Simulation summary

[r²SCAN+rVV10] initially bare GaN(10-10), after adsorbing 1.0 HBr per nm², 0.99 nm² cell (remark: from a provisional projection): mean ICOHP of the intact back bonds to Ga before the modification (surface N bonded to 1 H of the added atoms) = -7.05 eV, mean ICOHP of the intact back bonds to Ga after the modification (surface N bonded to 1 H of the added atoms) = -5.56 eV